Simulation summary

Formula & Space group & Functional & Result \\
\hline
Ti₄Cu₃NaO₁₂ & P1̄, no. 2 & DFT (r2SCAN) & density 4.57 g/cm³; energy above competing phases 73 meV/atom; cohesive energy 5.60 eV/atom \\
TaSnBaLiO₆ & R3, no. 146 & DFT (r2SCAN) & density 6.85 g/cm³; energy above competing phases 93 meV/atom; cohesive energy 5.82 eV/atom \\
Pt₄Ge₈P & Pm3̄m, no. 221 & DFT (r2SCAN) & density 9.94 g/cm³; cohesive energy 4.38 eV/atom; states at Fermi level 0.467 per eV per atom \\
Bi₃Rh₂I₂ & R3̄m, no. 166 & r²SCAN+D4 & density 9.14 g/cm³; states at Fermi level 0.64 per eV per atom \\
AlMn₉ & P4/m, no. 83 & DFT (r2SCAN) & density 6.09 g/cm³; energy above competing phases 29 meV/atom; cohesive energy 3.31 eV/atom; states at Fermi level 0.52 per eV per atom \\
W₃TaCsTe₂S₆ & P6̄m2, no. 187 & r²SCAN+rVV10 & density 6.51 g/cm³; energy above competing phases -4 meV/atom; cohesive energy 5.34 eV/atom \\
Zr7Se2S12 & P-3 & r²SCAN+rVV10 & density 4.09 g/cm³; energy above competing phases 42 meV/atom; cohesive energy 5.71 eV/atom \\
HgRhSiO₅H & Pnma, no. 62 & DFT (PBEsol) & density 7.30 g/cm³; energy above competing phases 109 meV/atom \\
HgOS & R3, no. 146 & r²SCAN+rVV10 & density 7.05 g/cm³; cohesive energy 2.93 eV/atom \\
W₉Ag₄S₁₈I₄ & C2, no. 5 & r²SCAN+rVV10 & density 6.61 g/cm³; energy above competing phases 51 meV/atom; cohesive energy 4.99 eV/atom \\
Hf2CuBi2 & I4/mmm & r²SCAN+rVV10 & density 11.81 g/cm³; energy above competing phases 136 meV/atom; cohesive energy 4.63 eV/atom; states at Fermi level 0.37 per eV per atom \\
Bi₈Y₇Ca & Fm3̄m, no. 225 & DFT (r2SCAN) & density 7.61 g/cm³; energy above competing phases 8 meV/atom; cohesive energy 4.17 eV/atom; states at Fermi level 0.16 per eV per atom \\
Pd₇Sc & Cmmm, no. 65 & DFT (r2SCAN) & density 10.72 g/cm³; energy above competing phases 1 meV/atom; cohesive energy 4.55 eV/atom; states at Fermi level 0.98 per eV per atom \\
PbBiInSn6Te9 & P3 & DFT (r2SCAN) & density 6.64 g/cm³; energy above competing phases 26 meV/atom; cohesive energy 2.92 eV/atom \\
ZnTlOF₃ & Pmn2₁, no. 31 & r²SCAN+rVV10 & density 7.21 g/cm³; energy above competing phases 94 meV/atom; cohesive energy 3.54 eV/atom \\
Ta20N19 & R-3m & DFT (r2SCAN) & density 15.09 g/cm³; energy above competing phases 41 meV/atom; cohesive energy 7.71 eV/atom; states at Fermi level 0.05 per eV per atom \\